compound, space group, case, method, remark, result
MgOCl, C2/m, -, rVV10, -, formation energy -1.90 eV atom⁻¹
MgIr₂, Fd3̄m, -, optB86b-vdW, -, formation energy -0.16 eV atom⁻¹
YLuZrP₃, Cmcm, -, DFT (PBEsol), doubtful: it relaxed to a cell whose proportions differ from the given one's by over 8%, "electronic DOS in a window of about ±0.4 eV centered on the Fermi energy 0.267 states/eV per atom; Voigt–Reuss–Hill shear modulus 74.86 GPa; isotropic Young's modulus in the Voigt–Reuss–Hill (VRH) scheme 183.2 GPa; highest Γ-point phonon frequency of the simulation cell 342.9 1/cm; E_mix (ref. Y₂ZrP₃ and Lu₂ZrP₃, both I4/mmm) 3.854 meV/atom; Voigt-Reuss-Hill Poisson ratio ν_VRH 0.224"
C49 HfSi₂, -, at 8 GPa, r2SCAN meta-GGA, without LO-TO splitting, top zone-centre optical mode 486 1/cm